## ordered Hf₀.₅Ti₀.₅O₂ [I4₁/a, No. 88]
DFT-PBEsol results
orientationally averaged electronic relative permittivity εr,∞: 5.859
direction-averaged n(0): 2.421
linear birefringence (e-ray index minus o-ray index): -0.195
experimental value: Hf0.5Ti0.5O2 (orthorhombic, Pbcn): refractive index = 2.2 (film, at 550 nm, annealed, XPS Hf:Ti 0.38:0.62)